First-principles data

rev-vdW-DF2 gives the elementary step HCOOH* → COOH* + H* on F-covered Mo(110) with 7.1 preadsorbed F atoms per nm² (slab cell with a surface area of 1.12 nm²) (remark: this method missed its lab check on clean surfaces' barriers; the barrier may be too high, as the path starts above the reactants' lowest state; the layer rearranges into a higher form than its reference, and a lower one may exist) a reverse activation barrier from the separately adsorbed products of 0.71 eV and an ETS(covered) − ETS(clean), both relative to the gas phase of 0.43 eV. RPBE//rev-vdW-DF2 gives the loss of one H atom from adsorbed NH₃ to the Ru(0001) surface, leaving NH₂* and H*, at a NH precoverage of 5.9 per nm² (slab cell with a surface area of 1.02 nm²) (remark: the layer rearranges into a lower form than its reference) a reverse activation barrier from the separately adsorbed products of 1.37 eV. RPBE//rev-vdW-DF2 predicts that H₂(ads) → 2 H(ads) on Rh(111) covered with 2.0 CH₂CHCH₂ nm⁻² (slab cell with a surface area of 1.01 nm²) has a reverse activation barrier from the separately adsorbed products of 0.58 eV, a transition-state level on the energy profile, with the gas-phase reactant as zero of -0.10 eV and an ETS(covered) − ETS(clean), both relative to the gas phase of 0.09 eV.